Calculated properties

β-gallium(III) oxide in C2/m, Cl-Li pair (Cl_O–Li_Ga), charge 0, spin 1/2, on the Ga site with 4 O at a mean 1.84 Å and the O site with 3 Ga at a mean 1.91 Å, about C1 symmetry, nucleus: Ga with 4 O at 1.82 to 1.89 Å, 1.89 Å from the atom with the most spin; HSE06; CQ(⁶⁹Ga): -24.4 MHz; asymmetry of the EFG tensor: 0.79; site spin magnetisation (Voronoi-cell integration): -0.006 electrons; spin-up minus spin-down s occupation in the atom's PAW sphere: -0.005 electrons; p-orbital spin population in the atom's PAW sphere: -0.009 electrons; d contribution to the site's PAW-sphere spin magnetisation: 0.005 electrons
wurtzite gallium(III) nitride, Ca-Mn pair (Ca_Ga–Mn_Ga), charge 0, spin 3/2, about Cs symmetry, nucleus: Ga with 4 N at 1.89 to 2.03 Å, 3.3 Å from the atom with the most spin, mean of 2 alike; HSE06; CQ(⁶⁹Ga): 20.1 MHz; asymmetry of the EFG tensor: 0.59; site spin magnetisation (Voronoi-cell integration): 0.009 electrons; spin-up minus spin-down s occupation in the atom's PAW sphere: 0.004 electrons; p-orbital spin population in the atom's PAW sphere: 0.006 electrons